Relaxed structures from a DFT study of In on Al's site near the interface of amorphous Al2O3 on amorphous InGa3Zn2O8

They can include metastable forms and reference structures, such as a clean host or a free molecule. Learned potentials proposed many of the starting structures, and made any amorphous part.

A periodic cell (Al51Ga30In11O158Zn20, charge +2), relaxed in r2SCAN:
270
Lattice="11 0 0 0 11 0 0 0 25.3497" pbc="T T T"
Ga 8.34 3.893 0.146
In 6.746 8.225 0.148
O 8.143 9.688 0.105
In 2.411 3.783 0.348
O 0.408 9.968 0.289
O 5.251 6.881 0.525
Zn 3.628 0.697 0.696
Zn 7.842 0.576 0.854
Ga 9.724 9.209 0.948
Ga 5.366 5.02 0.973
Ga 3.32 7.129 1.043
O 8.926 5.44 1.125
O 5.746 3.125 1.198
In 10.953 6.215 1.323
O 1.494 7.741 1.279
O 3.508 5.256 1.38
O 8.863 2.79 1.571
Zn 10.823 2.932 1.64
O 0.334 1.077 1.726
O 2.961 2.272 1.688
O 3.37 10.126 1.747
Zn 1.532 9.699 1.912
O 6.362 0.362 2.14
O 9.078 10.59 2.237
O 0.552 4.489 2.448
O 9.796 7.849 2.381
O 7.034 8.072 2.504
Ga 6.034 2.07 2.64
Zn 8.251 6.451 2.687
O 5.973 5.482 2.761
O 3.898 7.765 2.771
Ga 10.409 0.424 3.2
Zn 8.598 3.76 3.199
Ga 5.578 7.244 3.308
In 7.334 9.995 3.412
Ga 2.815 2.018 3.465
Ga 3.893 9.878 3.47
O 0.457 9.846 3.615
O 4.646 2.533 3.864
O 7.298 2.468 3.928
Zn 4.7 4.565 3.87
O 0.922 6.737 3.911
Ga 10.707 8.115 3.981
Ga 1.226 4.828 4.119
O 2.898 0.354 4.159
O 8.62 5.326 4.24
Zn 2.745 7.174 4.316
O 10.045 1.82 4.361
O 5.495 9.721 4.354
O 1.799 3.007 4.59
O 3.122 5.285 4.768
O 3.056 8.91 5.043
O 8.591 10.653 4.96
Ga 8.301 1.52 5.199
O 5.382 7.23 5.162
Zn 1.68 10.325 5.179
Ga 5.452 2.461 5.584
O 5.855 4.27 5.592
O 10.009 8.012 5.645
Zn 10.665 2.922 5.911
O 0.492 4.709 5.864
Ga 4.743 8.849 5.98
O 6.641 1.18 6.127
In 7.759 4.997 6.158
Zn 4.752 5.879 6.345
O 8.717 2.901 6.481
In 2.416 3.871 6.572
Zn 10.723 6.347 6.614
In 9.084 9.562 6.705
O 0.59 10.291 6.706
O 4.016 2.445 6.754
O 4.558 10.456 6.975
O 7.041 9.147 7.195
O 9.124 5.771 7.449
Ga 6.332 10.833 7.407
O 0.929 2.478 7.457
O 1.321 7.059 7.477
O 6.27 6.009 7.604
O 3.653 5.121 7.741
O 4.239 8.036 7.745
Zn 1.478 0.619 7.767
Ga 0.851 8.756 7.801
O 8.791 0.254 8.062
Ga 4.419 1.907 8.459
In 8.009 2.242 8.459
O 10.1 8.883 8.486
Ga 3.861 9.787 8.641
O 6.108 1.182 8.717
Zn 2.892 6.751 8.702
In 6.174 7.816 8.795
O 3.122 0.715 8.881
Ga 5.386 4.832 8.915
O 2.053 9.466 8.948
O 7.093 4.043 9.035
Ga 0.344 2.75 9.24
Zn 8.759 5.166 9.243
O 9.613 3.237 9.507
O 5.482 9.703 9.617
O 0.234 0.867 9.686
O 4.479 3.295 9.657
O 1.626 3.961 9.79
Ga 9.568 10.927 9.761
O 4.857 6.312 9.941
O 7.803 7.24 9.945
Ga 9.509 7.906 9.932
O 10.138 6.237 10.283
Zn 1.899 0.035 10.369
O 8.193 1 10.548
Zn 6.276 0.239 10.576
O 2.198 6.934 10.645
Ga 3.071 3.342 10.829
O 9.772 9.478 10.984
In 0.796 5.425 11.146
O 2.998 9.833 11.35
O 2.425 1.759 11.523
In 9.114 2.578 11.649
Zn 7.792 6.298 11.745
Ga 4.378 6.388 11.737
O 10.983 3.523 11.942
Ga 2.206 8.322 11.915
O 5.297 1.047 12.049
O 3.505 4.681 12.036
O 8.221 4.466 12.145
O 6.04 6.923 12.378
Zn 3.663 0.191 12.549
O 10.28 1.104 12.829
Ga 1.062 1.573 12.814
Ga 9.838 9.097 12.831
O 8.482 7.832 12.942
O 3.478 7.474 12.999
O 0.625 8.328 12.981
O 0.625 5.639 13.258
Ga 6.17 1.881 13.396
O 1.944 0.086 13.512
Ga 6.719 8.248 13.516
O 8.017 2.127 13.618
O 5.98 3.694 13.657
Al 0.041 4.053 13.654
Al 7.823 4.087 13.833
Zn 4.103 4.158 13.764
O 6.57 10.044 13.758
O 1.273 2.871 14.08
Al 0.718 7.048 14.253
O 9.721 10.027 14.41
Ga 9.445 0.952 14.582
O 9.556 4.036 14.597
O 7.509 5.601 14.794
Al 3.744 7.497 14.831
O 4.217 5.706 15.03
O 5.521 1.367 15.105
O 5.791 7.615 15.083
O 3.362 9.309 15.074
Al 1.994 10.474 15.139
O 2.091 6.78 15.27
O 10.348 7.278 15.302
Al 6.493 10.854 15.295
O 3.3 3.429 15.503
Al 5.893 5.789 15.626
Al 8.798 6.484 15.72
O 8.09 0.368 15.904
O 10.558 1.901 15.902
Al 1.463 2.503 15.851
Al 2.57 5.126 15.891
Al 9.968 8.992 15.893
O 2.308 0.945 16.048
O 8.304 8.213 16.088
O 0.681 9.653 16.06
Al 4.814 2.701 16.157
O 0.868 4.276 16.178
Al 9.888 3.58 16.404
O 5.86 4.121 16.481
O 5.768 9.818 16.501
Al 6.623 8.225 16.715
Al 4.097 9.386 16.696
O 8.173 2.869 16.947
O 9.058 5.192 16.941
O 4.106 7.671 16.98
O 6.739 6.378 17.182
Al 7.39 4.412 17.356
Al 8.07 1.207 17.473
O 4.383 1.933 17.646
O 2.709 5.325 17.634
O 2.957 10.182 17.666
O 1.616 2.512 17.818
Al 1.187 9.609 17.794
Al 2.754 1.014 17.921
Al 2.971 7.001 18.14
Al 1.258 4.331 18.22
O 10.283 9.098 18.181
O 6.635 0.615 18.33
O 10.373 3.458 18.264
O 1.485 7.94 18.257
O 6.945 8.558 18.444
O 9.441 0.8 18.522
O 0.981 0.19 18.624
Al 0.01 1.796 18.588
O 0.207 5.715 18.683
Al 7.338 6.854 18.914
Al 9.54 5.033 19.021
Al 10.831 7.438 18.969
O 7.605 4.756 19.088
O 9.081 6.853 19.13
Al 5.218 1.556 19.184
Al 6.487 10.073 19.364
Al 9.543 10.232 19.39
O 3.491 0.928 19.666
O 4.87 9.32 19.739
O 3.604 6.823 19.762
O 1.984 4.224 20.004
O 6.042 2.9 20.116
O 6.081 6.448 20.099
O 0.554 1.88 20.305
O 8.036 10.018 20.277
Al 1.095 0.131 20.502
Al 6.236 4.694 20.497
O 5.786 0.446 20.607
O 2.233 9.719 20.613
Al 3.05 5.464 20.707
O 0.265 7.477 20.716
Al 4.995 7.785 20.696
Al 3.906 10.493 20.69
O 9.809 4.718 20.794
O 10.542 10.304 20.812
Al 1.448 3.033 21.224
O 4.465 4.612 21.348
Al 6.6 1.788 21.465
Al 0.172 5.765 21.578
Al 1.852 8.167 21.576
O 6.352 8.495 21.72
O 1.939 6.281 21.808
O 8.309 2.212 21.933
O 7.26 4.821 22.015
O 3.7 8.159 21.962
Al 7.72 9.508 21.955
Al 8.83 3.965 22.076
O 2.825 2.445 22.221
O 1.143 0.368 22.299
O 0.646 4.043 22.384
O 4.021 10.921 22.491
Al 10.748 10.167 22.626
Al 4.223 3.432 22.656
O 9.233 9.013 22.738
O 5.702 2.475 22.827
O 7.167 0.03 22.874
Al 2.609 0.85 23.044
O 10.271 6.072 23.047
O 0.932 8.816 23.069
O 5.135 6.372 23.314
Al 8.492 1.228 23.45
Al 6.723 5.739 23.455
Al 9.433 7.464 23.625
Al 4.299 7.871 23.587
Al 5.446 10.783 23.578
O 9.281 3.834 23.841
O 10.056 0.481 23.873
Al 0.014 4.3 23.989
O 7.788 6.998 24.065
O 5.358 9.161 24.226
O 4.112 3.578 24.42
O 2.182 0.74 24.711
Al 5.772 2.605 24.732
O 2.903 7.852 24.664
O 7.602 1.948 24.805
O 6.65 4.517 24.805
Al 1.15 8.37 24.817
O 5.141 0.915 24.877
O 0.47 2.76 25.039
O 0.998 5.271 25.085
O 10.371 7.776 25.099
Al 0.465 0.865 25.206

A periodic cell (Al51Ga30In11O158Zn20), relaxed in r2SCAN:
270
Lattice="11 0 0 0 11 0 0 0 25.3497" pbc="T T T"
In 6.668 8.261 0.109
O 8.124 9.665 0.089
Ga 8.312 3.883 0.204
O 0.358 9.899 0.286
In 2.432 3.782 0.421
Zn 3.63 0.639 0.668
Zn 7.821 0.537 0.838
O 5.271 6.965 0.78
Ga 9.684 9.141 0.931
Ga 5.382 5.05 0.996
Ga 3.313 7.162 1.041
O 5.742 3.123 1.214
O 8.899 5.403 1.217
O 1.453 7.687 1.24
In 10.923 6.155 1.26
O 3.518 5.282 1.36
O 8.872 2.764 1.616
O 2.973 2.216 1.689
Zn 10.822 2.838 1.726
O 3.336 10.082 1.733
O 0.333 0.983 1.761
Zn 1.5 9.645 1.904
O 6.352 0.344 2.14
O 9.045 10.535 2.238
O 9.804 7.801 2.345
O 0.64 4.431 2.378
Ga 6.02 2.049 2.642
O 7.048 8.063 2.6
O 5.977 5.43 2.807
Zn 8.236 6.459 2.752
O 3.812 7.77 2.825
Ga 10.37 0.345 3.224
Zn 8.552 3.771 3.214
Ga 5.528 7.214 3.236
In 7.297 9.985 3.449
Ga 2.817 1.966 3.467
Ga 3.845 9.808 3.464
O 0.437 9.781 3.616
O 7.281 2.443 3.945
O 4.641 2.499 3.883
Zn 4.722 4.541 3.933
O 0.912 6.685 3.902
Ga 10.695 8.052 3.965
O 2.863 0.298 4.144
Ga 1.238 4.777 4.086
O 8.623 5.311 4.289
O 10.05 1.782 4.355
Zn 2.726 7.126 4.399
O 5.443 9.752 4.37
O 1.776 2.939 4.579
O 3.088 5.217 4.734
O 8.61 10.636 4.962
O 5.312 7.216 5.12
O 3.003 8.882 5.094
Ga 8.313 1.504 5.207
Zn 1.639 10.3 5.178
Ga 5.479 2.432 5.589
O 5.88 4.241 5.636
O 9.989 7.976 5.628
O 0.503 4.67 5.835
Zn 10.686 2.889 5.9
Ga 4.71 8.829 5.968
O 6.658 1.143 6.133
In 7.779 4.998 6.223
Zn 4.799 5.884 6.383
O 8.742 2.859 6.501
In 2.437 3.857 6.541
Zn 10.738 6.314 6.594
O 4.027 2.416 6.745
In 9.116 9.55 6.716
O 0.547 10.267 6.704
O 4.563 10.432 6.978
O 7.072 9.14 7.201
O 1.357 7.032 7.431
Ga 6.33 10.807 7.414
O 0.956 2.447 7.456
O 9.188 5.713 7.49
O 6.307 6.009 7.639
O 3.655 5.093 7.738
Zn 1.482 0.573 7.772
O 4.24 8.023 7.764
Ga 0.862 8.713 7.78
O 8.827 0.23 8.106
Ga 4.429 1.905 8.458
In 8.032 2.222 8.485
O 10.122 8.8 8.467
Ga 3.866 9.77 8.643
O 6.119 1.171 8.714
Zn 2.889 6.696 8.707
In 6.184 7.81 8.787
O 3.14 0.707 8.877
Ga 5.43 4.825 8.922
O 2.042 9.492 8.903
O 7.116 4 9.076
Ga 0.371 2.735 9.225
Zn 8.766 5.133 9.265
O 9.65 3.218 9.542
O 5.495 9.705 9.611
O 0.251 0.862 9.706
O 4.489 3.29 9.656
O 1.612 3.96 9.823
Ga 9.576 10.949 9.817
Ga 9.515 7.899 9.938
O 4.856 6.295 9.957
O 7.791 7.306 9.978
Zn 1.918 0.026 10.36
O 10.069 6.22 10.383
Zn 6.288 0.243 10.573
O 8.199 1.019 10.579
O 2.104 6.924 10.611
Ga 3.08 3.347 10.826
O 9.802 9.478 10.989
In 0.751 5.392 11.203
O 3.012 9.8 11.317
O 2.443 1.743 11.488
In 9.159 2.608 11.683
Zn 7.857 6.315 11.745
Ga 4.448 6.366 11.762
Ga 2.204 8.29 11.884
O 3.538 4.675 12.04
O 5.308 1.038 12.053
O 0.008 3.531 12.072
O 8.204 4.465 12.135
O 6.091 6.916 12.402
Zn 3.671 0.172 12.522
O 10.286 1.049 12.8
Ga 1.06 1.554 12.764
Ga 9.868 9.123 12.851
O 3.504 7.475 12.965
O 8.518 7.849 12.962
O 0.642 8.343 12.987
O 0.668 5.66 13.3
Ga 6.189 1.875 13.395
O 1.96 0.06 13.48
Ga 6.756 8.253 13.532
O 8.034 2.118 13.615
O 5.994 3.687 13.665
Zn 4.112 4.137 13.768
Al 7.835 4.102 13.827
O 6.591 10.052 13.762
Al 0.171 4.072 13.856
O 1.389 2.787 14.031
Al 0.727 7.084 14.277
O 9.73 10.032 14.444
Ga 9.459 0.948 14.575
O 9.543 4.029 14.587
O 7.514 5.624 14.782
Al 3.769 7.52 14.803
O 4.222 5.721 15.004
O 5.534 1.374 15.109
O 5.787 7.632 15.08
O 3.407 9.323 15.075
Al 2.037 10.49 15.12
O 2.121 6.84 15.27
O 10.362 7.3 15.336
Al 6.503 10.859 15.301
O 3.327 3.448 15.513
Al 5.896 5.809 15.617
Al 8.797 6.512 15.72
Al 1.528 2.524 15.808
O 0.858 4.314 15.843
O 8.093 0.389 15.905
O 10.576 1.918 15.872
Al 2.561 5.158 15.852
O 2.348 0.963 16.034
Al 9.988 9.014 15.959
O 0.724 9.675 16.03
O 8.299 8.234 16.08
Al 4.836 2.715 16.16
Al 9.859 3.58 16.374
O 5.866 4.145 16.471
O 5.78 9.824 16.503
Al 6.63 8.235 16.733
Al 4.115 9.379 16.718
O 9.049 5.202 16.923
O 8.163 2.89 16.956
O 4.12 7.667 17.01
O 6.74 6.396 17.171
Al 7.38 4.443 17.363
Al 8.056 1.226 17.471
O 2.66 5.324 17.6
O 4.405 1.97 17.658
O 2.981 10.216 17.654
O 1.643 2.594 17.753
Al 1.226 9.649 17.761
Al 2.782 1.048 17.907
Al 2.955 6.998 18.148
O 10.276 9.146 18.089
O 10.42 3.493 18.183
O 1.492 7.98 18.214
O 6.628 0.636 18.322
Al 1.286 4.358 18.342
O 9.455 0.834 18.483
Al 0.021 1.824 18.523
O 6.94 8.572 18.456
O 1.001 0.24 18.566
O 0.216 5.756 18.578
Al 9.556 5.09 18.942
Al 7.34 6.868 18.929
Al 10.85 7.465 18.938
O 7.606 4.816 19.081
O 9.091 6.9 19.069
Al 5.236 1.591 19.211
Al 9.54 10.261 19.346
Al 6.474 10.095 19.383
O 3.495 0.966 19.662
O 4.838 9.369 19.691
O 3.547 6.827 19.782
O 6.063 2.952 20.12
O 1.966 4.263 20.067
O 6.06 6.48 20.1
O 0.571 1.919 20.236
O 8.05 10.075 20.24
Al 1.085 0.171 20.466
Al 6.239 4.738 20.537
O 5.824 0.505 20.617
O 2.2 9.758 20.578
O 9.876 4.728 20.664
O 0.291 7.528 20.657
Al 5.004 7.853 20.693
Al 3.871 10.502 20.67
Al 3.027 5.515 20.813
O 10.538 10.346 20.764
Al 1.386 3.051 21.25
O 4.456 4.627 21.375
Al 6.655 1.865 21.481
Al 0.131 5.861 21.51
Al 1.828 8.166 21.533
O 6.331 8.591 21.694
O 1.879 6.25 21.923
O 3.666 8.203 21.92
Al 7.699 9.572 21.915
O 8.344 2.352 21.984
O 7.282 4.896 22.042
Al 8.971 4.235 22.147
O 1.111 0.422 22.264
O 2.77 2.494 22.267
O 0.464 3.965 22.403
O 4.004 10.972 22.454
Al 10.728 10.187 22.585
Al 4.207 3.452 22.678
O 9.204 9.059 22.71
O 5.699 2.514 22.836
O 9.902 6.063 22.757
O 7.182 0.101 22.861
Al 2.581 0.857 23.035
O 0.912 8.84 23.038
Al 8.513 1.319 23.448
O 5.089 6.387 23.407
Al 6.662 5.773 23.479
Al 4.263 7.886 23.532
Al 5.441 10.806 23.528
Al 9.335 7.481 23.556
O 10.051 0.492 23.878
O 9.305 3.841 23.957
Al 0.062 4.002 24.078
O 7.729 7.027 24.109
O 5.285 9.203 24.216
O 4.091 3.549 24.448
O 2.167 0.616 24.695
Al 5.756 2.609 24.744
O 2.888 7.863 24.654
O 7.595 1.964 24.837
O 6.634 4.545 24.846
Al 1.125 8.343 24.773
O 5.141 0.913 24.861
O 0.95 5.172 25.028
O 10.354 7.701 25.008
O 0.521 2.62 25.112
Al 0.463 0.763 25.233

A periodic cell (Al51Ga30In11O158Zn20, charge -1, net moment 1 μB), relaxed in r2SCAN:
270
Lattice="11 0 0 0 11 0 0 0 25.3497" pbc="T T T"
In 6.675 8.273 0.137
O 8.133 9.678 0.069
Ga 8.312 3.889 0.191
O 0.365 9.902 0.271
In 2.427 3.783 0.426
Zn 3.635 0.638 0.667
O 5.249 6.94 0.67
Zn 7.841 0.556 0.84
Ga 9.689 9.148 0.919
Ga 5.376 5.051 0.987
Ga 3.32 7.159 1.028
O 5.745 3.129 1.203
O 8.908 5.409 1.184
O 1.462 7.692 1.226
In 10.933 6.16 1.263
O 3.513 5.278 1.367
O 8.874 2.763 1.595
O 2.977 2.212 1.681
Zn 10.821 2.83 1.729
O 3.339 10.071 1.716
O 0.336 0.977 1.759
Zn 1.498 9.651 1.903
O 6.354 0.347 2.123
O 9.055 10.543 2.219
O 9.798 7.807 2.329
O 0.657 4.423 2.355
O 7.034 8.069 2.541
Ga 6.018 2.051 2.634
Zn 8.228 6.447 2.721
O 5.977 5.454 2.787
O 3.839 7.762 2.803
Ga 10.367 0.347 3.234
Zn 8.584 3.745 3.222
Ga 5.545 7.228 3.27
Ga 3.855 9.805 3.449
In 7.309 9.989 3.433
Ga 2.819 1.967 3.463
O 0.439 9.78 3.612
O 7.281 2.446 3.928
O 4.64 2.504 3.872
Zn 4.727 4.549 3.921
O 0.911 6.685 3.857
Ga 10.688 8.049 3.956
O 2.874 0.292 4.129
Ga 1.242 4.775 4.071
O 10.036 1.822 4.322
O 8.626 5.313 4.263
O 5.457 9.725 4.346
Zn 2.721 7.127 4.372
O 1.777 2.943 4.569
O 3.088 5.226 4.719
O 8.641 10.647 4.935
O 5.345 7.209 5.134
O 3.022 8.873 5.074
Ga 8.306 1.51 5.2
Zn 1.655 10.289 5.174
Ga 5.468 2.434 5.587
O 5.875 4.244 5.619
O 9.99 7.971 5.621
O 0.496 4.683 5.813
Zn 10.672 2.904 5.897
Ga 4.73 8.827 5.966
O 6.647 1.13 6.104
In 7.783 5.008 6.203
Zn 4.802 5.877 6.39
O 8.726 2.87 6.493
In 2.429 3.871 6.541
Zn 10.738 6.317 6.596
O 4.013 2.415 6.738
In 9.109 9.548 6.705
O 0.567 10.265 6.707
O 4.565 10.433 6.968
O 7.057 9.133 7.173
O 0.94 2.466 7.447
O 1.351 7.032 7.444
Ga 6.338 10.811 7.411
O 9.186 5.716 7.489
O 6.314 5.995 7.644
Zn 1.488 0.602 7.738
O 3.655 5.094 7.744
O 4.247 8.018 7.749
Ga 0.864 8.718 7.792
O 8.794 0.227 8.096
Ga 4.416 1.904 8.451
In 8.023 2.235 8.485
O 10.119 8.819 8.475
Ga 3.868 9.765 8.63
O 6.109 1.177 8.705
Zn 2.892 6.702 8.707
In 6.189 7.808 8.778
O 3.126 0.698 8.866
Ga 5.431 4.821 8.934
O 2.058 9.45 8.934
O 7.113 4.004 9.132
Ga 0.364 2.733 9.222
Zn 8.763 5.136 9.262
O 9.646 3.223 9.547
O 5.492 9.704 9.605
O 0.241 0.859 9.701
O 4.481 3.283 9.659
O 1.609 3.957 9.829
Ga 9.565 10.94 9.803
Ga 9.515 7.903 9.941
O 4.855 6.301 9.958
O 7.789 7.312 9.988
Zn 1.9 0.005 10.342
O 10.069 6.223 10.39
Zn 6.285 0.243 10.565
O 8.192 1.013 10.582
O 2.127 6.917 10.635
Ga 3.076 3.344 10.828
O 9.801 9.476 11.002
In 0.753 5.395 11.199
O 3.002 9.811 11.338
O 2.439 1.74 11.498
In 9.145 2.605 11.673
Zn 7.846 6.309 11.739
Ga 4.43 6.373 11.757
Ga 2.201 8.297 11.894
O 3.536 4.673 12.045
O 5.309 1.041 12.057
O -0.001 3.528 12.068
O 8.207 4.467 12.156
O 6.079 6.909 12.409
Zn 3.657 0.195 12.515
O 10.278 1.057 12.817
Ga 1.053 1.555 12.767
Ga 9.861 9.117 12.856
O 3.5 7.478 12.98
O 8.514 7.837 12.981
O 0.64 8.34 13.003
O 0.668 5.652 13.309
Ga 6.187 1.874 13.399
O 1.953 0.068 13.495
Ga 6.75 8.248 13.532
O 8.03 2.121 13.634
O 5.991 3.685 13.686
Al 0.151 4.065 13.83
Zn 4.111 4.14 13.769
Al 7.834 4.095 13.84
O 6.591 10.045 13.772
O 1.369 2.793 14.045
Al 0.728 7.077 14.284
O 9.727 10.027 14.452
Ga 9.458 0.947 14.582
O 9.548 4.032 14.601
O 7.513 5.615 14.798
Al 3.766 7.518 14.809
O 4.221 5.718 15.017
O 5.533 1.37 15.117
O 5.787 7.627 15.089
O 3.402 9.32 15.089
Al 2.035 10.489 15.127
O 2.119 6.834 15.282
O 10.365 7.295 15.347
Al 6.502 10.856 15.306
O 3.325 3.445 15.516
Al 5.894 5.805 15.625
Al 8.799 6.508 15.723
Al 1.52 2.522 15.818
O 8.092 0.385 15.913
O 10.575 1.914 15.891
O 0.862 4.308 15.9
Al 2.563 5.153 15.863
O 2.345 0.962 16.043
Al 9.988 9.01 15.96
O 0.722 9.673 16.039
O 8.301 8.227 16.091
Al 4.835 2.712 16.162
Al 9.868 3.582 16.383
O 5.862 4.142 16.484
O 5.78 9.82 16.51
Al 6.629 8.231 16.738
Al 4.115 9.378 16.727
O 9.049 5.202 16.932
O 8.164 2.889 16.961
O 4.125 7.667 17.022
O 6.737 6.393 17.18
Al 7.38 4.441 17.368
Al 8.054 1.225 17.476
O 2.672 5.324 17.611
O 4.404 1.966 17.661
O 2.979 10.214 17.66
O 1.644 2.586 17.766
Al 1.225 9.646 17.768
Al 2.78 1.046 17.912
O 10.277 9.142 18.098
O 10.417 3.492 18.194
Al 2.958 6.998 18.155
O 1.493 7.977 18.219
O 6.628 0.63 18.324
Al 1.278 4.36 18.322
O 9.455 0.834 18.486
Al 0.021 1.823 18.525
O 6.942 8.569 18.461
O 0.997 0.237 18.571
O 0.211 5.759 18.567
Al 9.556 5.09 18.945
Al 7.339 6.865 18.935
Al 10.849 7.462 18.943
O 7.606 4.813 19.085
O 9.089 6.899 19.08
Al 5.236 1.582 19.211
Al 9.543 10.263 19.348
Al 6.473 10.088 19.392
O 3.494 0.959 19.667
O 4.833 9.363 19.684
O 3.545 6.831 19.791
O 6.071 2.942 20.114
O 1.952 4.27 20.06
O 6.056 6.475 20.099
O 0.567 1.917 20.241
O 8.055 10.082 20.24
Al 1.086 0.171 20.468
Al 6.236 4.731 20.534
O 5.822 0.497 20.616
O 2.194 9.755 20.569
O 9.881 4.724 20.666
O 0.296 7.518 20.66
Al 5.004 7.849 20.699
Al 3.867 10.488 20.672
Al 3.025 5.51 20.809
O 10.539 10.346 20.767
Al 1.386 3.055 21.244
O 4.449 4.604 21.347
Al 6.656 1.855 21.479
Al 0.139 5.854 21.52
Al 1.833 8.166 21.534
O 6.338 8.603 21.672
O 1.89 6.252 21.927
O 3.668 8.23 21.92
Al 7.704 9.578 21.915
O 8.345 2.349 21.973
O 7.282 4.895 22.033
Al 8.966 4.233 22.141
O 1.117 0.418 22.263
O 2.769 2.494 22.26
O 0.478 3.977 22.401
O 4.005 10.974 22.451
Al 10.73 10.187 22.587
Al 4.206 3.452 22.671
O 9.207 9.059 22.706
O 5.698 2.515 22.826
O 9.898 6.064 22.756
O 7.183 0.108 22.852
Al 2.585 0.86 23.033
O 0.914 8.841 23.032
O 5.089 6.384 23.302
Al 8.518 1.325 23.443
Al 6.659 5.78 23.466
Al 4.274 7.88 23.529
Al 5.442 10.805 23.526
Al 9.33 7.481 23.558
O 10.053 0.495 23.869
O 9.309 3.83 23.941
Al 0.064 4.003 24.075
O 7.718 7.038 24.101
O 5.299 9.198 24.207
O 4.088 3.557 24.438
O 2.889 7.854 24.635
O 2.172 0.62 24.692
Al 5.757 2.615 24.735
O 5.137 0.919 24.849
O 7.592 1.969 24.824
O 6.633 4.545 24.824
Al 1.13 8.342 24.766
O 0.951 5.176 25.019
O 10.358 7.704 24.998
O 0.521 2.619 25.104
Al 0.469 0.764 25.234
